Simulation summary

r2SCAN+rVV10 run on OSSb2Se (C2/m, no. 12) finished: volume = 22.9 Å³/atom
r²SCAN run on Ca2RhNbO6 (P21/c) finished: highest polar longitudinal frequency = 742 cm-1
r²SCAN run on magnesium silicon phosphide (Pna21, no. 33) finished: mean phonon frequency (Mg) = 245 cm-1, mean phonon frequency (Si) = 351 cm-1, mean phonon frequency (P) = 292 cm-1
r2SCAN+rVV10 run on P2SeSr4 (Fd-3m, no. 227) (remark: without LO-TO splitting) finished: highest zone-center phonon frequency = 280 cm-1
r²SCAN run on BCu2GaS4 (I-4, no. 82) finished: highest mode slope = 8.1 cm-1/GPa, highest mode Gruneisen parameter = 1.37, least Gruneisen parameter of modes from 50 cm-1 = 0.5, bulk modulus = 101 GPa
r²SCAN run on CaO6RhSr2 (P21/c, no. 14), calculated at 600 K finished: lattice thermal conductivity (a) = 1.4 W/(m K), lattice thermal conductivity (b) = 1.4 W/(m K), lattice thermal conductivity (c) = 1.6 W/(m K)
r2SCAN+rVV10 run on Nb3S2 (I4/mmm, no. 139) finished: nearest neighbours (Nb–S) = 2.55 Å
r²SCAN run on Ba3O5TeYb2 (P4/mmm, no. 123) finished: energy above hull = 0.0 meV/atom, cohesive energy = 5.42 eV/atom, density = 7.10 g/cm³, formation energy with spin-orbit coupling = -3.022 eV/atom
r2SCAN + spin-orbit coupling run on Nd2O4 (C2/m, no. 12), electrons finished: Seebeck coefficient at 900 K (doping 1e+18 per cm³) = -747 μV/K, Seebeck coefficient at 900 K (doping 1e+19 per cm³) = -549 μV/K, Seebeck coefficient at 900 K (doping 1e+20 per cm³) = -353 μV/K, Seebeck coefficient at 900 K (doping 1e+21 per cm³) = -172 μV/K
r²SCAN run on AsBePSn (Cc, no. 9) finished: rms displacement along one axis at 298 K (Be) = 0.095 Å, rms displacement along one axis at 298 K (Sn) = 0.084 Å, rms displacement along one axis at 298 K (As) = 0.082 Å, rms displacement along one axis at 298 K (P) = 0.082 Å
r2SCAN+rVV10 run on Fe2RaSe4 (I4/m, no. 87), calculated at 300 K finished: frequency below which heat is carried in 100 nm grains (50%) = 87 cm-1, frequency below which heat is carried in 100 nm grains (90%) = 275 cm-1
r²SCAN run on silver diphosphide (P21/c, no. 14) finished: electron Frohlich coupling = 0.101, electron polaron binding = 1.7 meV, electron polaron mass = 0.41 m_e, hole Frohlich coupling = 0.099, hole polaron binding = 1.7 meV, hole polaron mass = 0.34 m_e
r²SCAN run on zinc tantalate (P42/mnm, no. 136) finished: rms displacement along one axis (O, 0 K) = 5.4 pm, rms displacement along one axis (O, 300 K) = 7.5 pm, rms displacement along one axis (Zn, 0 K) = 4.3 pm, rms displacement along one axis (Zn, 300 K) = 8.3 pm, rms displacement along one axis (Ta, 0 K) = 2.8 pm, rms displacement along one axis (Ta, 300 K) = 6.4 pm
r2SCAN+U and HSE06 run on Ca2InMoO6 (P21/c, no. 14) finished: static dielectric constant = 23.3
r²SCAN run on Sr2NF (Fd-3m), at 300 K finished: frequency below which heat is carried (50%) = 41 cm-1, frequency below which heat is carried (90%) = 181 cm-1
r2SCAN+rVV10 run on Au2BaSe4Sn (I222, no. 23), calculated at 300 K finished: median free path (heat carriers) = 11 nm, median speed (heat carriers) = 1.0 km/s, median lifetime (heat carriers) = 11 ps